* an O vacancy in amorphous Ga-Zn oxide (Ga:Zn = 5:1): hybrid DFT (HSE06) (remark: a learned potential made the glass; not checked against measurements; the RPA puts such levels lower in energy) standard deviation over samples of the +2/0 transition level, between each charge's most stable site 0.12 eV